crystal, symmetry, theory, formation energy [eV per atom]
K5AgO2Po, P4/mmm, WC, -1.08